Calculated properties

When CdZnS2 in P-4m2 (at 1 GPa) is calculated with DFT-PBEsol (remark: without LO-TO splitting), the maximum zone-center phonon frequency (no LO-TO splitting) is 312 cm⁻¹. We ran PET-OMAD-S (machine-learned potential) on AuIn2 in Fm-3m (under 4 GPa pressure) and found that its bulk modulus is 91 GPa.